Task: estimate the r²SCAN+rVV10 on r²SCAN geometries result for iridium interstitial in amorphous GeSe$_2$ (in charge state +1, E$_F$ = (E$_{VBM}$ + E$_{CBM}$)/2, averaged over the most favourable site per cell) (remark: not checked against measurements; a learned potential made the glass; the guest binds to a flaw of the glass in some cells).
Answer: E$_{sol}$ (ref. bulk Ir) -0.34 eV and solution energy with a gas-phase Ir atom as reference -7.92 eV

Task: estimate the optB86b-vdW on r²SCAN geometries result for Pd on Si's site in Ni3Si in Pm-3m (remark: not checked against measurements).
Answer: defect formation energy of dissolved Pd, chemical potentials fixed by bulk Pd and bulk Si 2.85 eV

Task: estimate the DFT (r2SCAN) result for an extra W atom in porous OSG (SiCOH) with CH3:Si = 2:3 (in charge state +1, E$_F$ = (E$_{VBM}$ + E$_{CBM}$)/2, averaged over the most favourable site per cell) (remark: not checked against measurements; the glass is a bond-switching model).
Answer: E$_{sol}$ (ref. bulk W) 5.73 eV and solution energy with a gas-phase W atom as reference -2.20 eV

Task: estimate the DFT (r2SCAN) result for the Os interstitial (Os$_{\mathrm{i}}$) in TaC in #225 (remark: not checked against measurements).
Answer: solution energy of Os relative to bulk Os 10.11 eV

Q: What does DFT (r2SCAN) give for Mo on a lattice site (MoHf) in Hf in #194 (remark: not checked against measurements)?
A: The solution energy of Mo relative to bulk Mo is 1.11 eV.

Task: estimate the DFT (r2SCAN) result for the V_Mo–P complex in Mo$_3$Si in #223 (P uptake from PH$_3$ with H$_2$ evolution, at a site bordered by 6 Mo and 3 Si, counting the cost of creating the vacancy by moving one Mo to its elemental phase) (remark: not checked against measurements).
Answer: dissolution energy neglecting zero-point vibrations 1.40 eV and solution energy E$_{sol}$ including zero-point energy 1.21 eV

Q: What does r²SCAN on r²SCAN+rVV10 geometries give for one NH3 molecule in amorphous SiOₓ with x = 1.5 (modelled as Si44O66) (at one cell's lowest site, centred 2.84 Å from the nearest atom of the undisturbed glass, closest contact H to O 2.22 Å) (remark: not checked against measurements; the glass is a bond-switching model)?
A: The binding energy of the dissolved species in the host (free gas as zero, negative if bound) is -0.40 eV.

Task: estimate the optB86b-vdW on r²SCAN geometries result for Zn on Al's site in Ru2Al3 in I4/mmm (the lowest of the inequivalent sites, rich limits set by the pure elements or spontaneous vacancies, ignoring other compounds) (remark: not checked against measurements).
Answer: Zn impurity formation energy in the Ru-rich limit, referenced to bulk Zn 0.05 eV and Zn impurity formation energy in the Al-rich limit, referenced to bulk Zn 1.16 eV

Q: What does DFT (r2SCAN) give for Os on the Si site (OsSi) in Ti$_5$Si$_3$ in #193 (remark: not checked against measurements)?
A: The defect formation energy of dissolved Os, chemical potentials fixed by bulk Os and bulk Si is 1.81 eV.

Q: What does optB86b-vdW on r²SCAN geometries give for Mn on the Al site (MnAl) in Ni$_2$Al$_3$ in #164 (lowest-energy inequivalent site) (remark: not checked against measurements)?
A: The defect formation energy of dissolved Mn, chemical potentials fixed by bulk Mn and bulk Al is 1.51 eV.

Q: What does PBEsol on r²SCAN geometries give for the Li interstitial (Li$_{\mathrm{i}}$) in Pd$_2$Si in #189 (remark: not checked against measurements)?
A: The solution energy of Li relative to bulk Li is -0.14 eV.

Q: What does PBEsol on r²SCAN geometries give for Hf on the Si site (HfSi) in TaSi$_2$ in #180 (chemical potentials bounded by the elemental phases or spontaneous vacancy formation, competing compounds not considered) (remark: not checked against measurements)?
A: The Hf impurity formation energy in the Ta-rich limit, referenced to bulk Hf is 1.08 eV and the Hf impurity formation energy in the Si-rich limit, referenced to bulk Hf is 1.95 eV.

Q: What does PBEsol on r²SCAN geometries give for Os on Mo's site in MoSi2 in I4/mmm (remark: not checked against measurements; may not be converged with the cell's size)?
A: The defect formation energy of dissolved Os, chemical potentials fixed by bulk Os and bulk Mo is 0.87 eV.

Q: What does PBEsol on r²SCAN geometries give for La on the Ta site (LaTa) in TaN in #189 (lowest-energy inequivalent site, rich limits bounded by the elemental phases or spontaneous vacancy formation, competing compounds not considered) (remark: not checked against measurements; may not be converged with the cell's size)?
A: The La impurity formation energy in the Ta-rich limit, referenced to bulk La is 1.75 eV and the La impurity formation energy in the N-rich limit, referenced to bulk La is -0.94 eV.

Q: What does DFT (r2SCAN) give for an extra Ta atom in amorphous TiSi (relaxed from the largest voids, mean over sites) (remark: not checked against measurements; a learned potential made the glass)?
A: The E$_{sol}$ (ref. bulk Ta) is -0.15 eV.

Q: What does DFT (r2SCAN) give for Cd on Ta's site in Ta2AlC in P63/mmc (remark: not checked against measurements)?
A: The defect formation energy of dissolved Cd, chemical potentials fixed by bulk Cd and bulk Ta is 3.36 eV.

Task: estimate the optB86b-vdW on r²SCAN geometries result for Ga on the N site (GaN) in MoN in #62 (chemical potentials bounded by the elemental phases or spontaneous vacancy formation, competing compounds not considered) (remark: not checked against measurements; the perfect host can distort, which makes this less sure).
Answer: Ga impurity formation energy in the Mo-rich limit, referenced to bulk Ga 4.16 eV and Ga impurity formation energy in the N-rich limit, referenced to bulk Ga 5.24 eV

Task: estimate the DFT (r2SCAN) result for Zn on the Hf site (ZnHf) in HfB$_2$ in #191 (remark: not checked against measurements; may not be converged with the cell's size).
Answer: defect formation energy of dissolved Zn, chemical potentials fixed by bulk Zn and bulk Hf 4.63 eV

Task: estimate the RPBE on rescaled r²SCAN geometries result for the V_W–S complex in WC in #187 (relative to the defect-free crystal, S adjacent to 2 C, H$_2$S as S source and H$_2$ as by-product, pure W as reservoir for the removed W) (remark: not checked against measurements).
Answer: dissolution energy neglecting zero-point vibrations 6.95 eV and solution energy including r2SCAN zero-point energy 6.88 eV

Q: What does RPBE on rescaled r²SCAN geometries give for the S interstitial (S$_{\mathrm{i}}$) in TiC in #225 (ground-state site, S source gas: S$_2$) (remark: not checked against measurements; the lowest interstitial has a host atom off its site, which may take a high barrier to reach; in the undisturbed crystal it would dissolve less, bind to vacancies much more strongly and perhaps move faster)?
A: The dissolution energy neglecting zero-point vibrations is 2.56 eV and the solution energy including r2SCAN zero-point energy is 2.61 eV.

Task: estimate the HSE06 on r²SCAN geometries result for nickel interstitial in amorphous GeO$_2$ (in charge state -1, E$_F$ = (E$_{VBM}$ + E$_{CBM}$)/2, averaged over the most favourable site per cell) (remark: not checked against measurements; a learned potential made the glass; charge or spin leaves the guest in some cells; an electronic state is unsure).
Answer: solution energy with a gas-phase Ni atom as reference -0.46 eV

Task: estimate the PBEsol on r²SCAN geometries result for K on Mo's site in Mo2C in Pbcn (rich limits set by the pure elements or spontaneous vacancies, ignoring other compounds) (remark: not checked against measurements).
Answer: K impurity formation energy in the Mo-rich limit, referenced to bulk K 6.00 eV and K impurity formation energy in the C-rich limit, referenced to bulk K 5.69 eV

Q: What does DFT (r2SCAN) give for an extra Sn atom in amorphous Si4O5N2 (charge +2, Fermi level at mid-gap, mean over cells' lowest sites) (remark: not checked against measurements; a learned potential made the glass)?
A: The E$_{sol}$ (ref. bulk Sn) is 2.22 eV and the solution energy with a gas-phase Sn atom as reference is -0.90 eV.

Task: estimate the RPBE on rescaled r²SCAN geometries result for interstitial B in WN in Pm-3m (most stable site, B next to 6 W, B taken from α-rhombohedral B) (remark: not checked against measurements).
Answer: dissolution energy neglecting zero-point vibrations -0.18 eV